First-principles data

Hf2V2C3 in C2/m, (101) surface by DFT (r2SCAN) → surface energy 2.4 J/m^2
LiGaSi2Se6 in Cc, (11-1) surface by DFT (r2SCAN) (remark: perhaps lowered by a distortion) → surface energy 0.3 J/m^2